Compound & System & Method & Remark & Relative energy of the final state (zero = neutral passivated site alone + HF gas) [eV] \\
\hline
Si₂Ge≡Ge• centre near the SiO2/relaxed Si0.5Ge0.5(001) interface & 0.5 Å into the Si0.5Ge0.5 from interface 2, total charge 0, reaction: Ge-H + HF → Ge-F + H2 & r²SCAN & one path at one site in one model; the products have a lower arrangement; not checked against measurements & 0.39 \\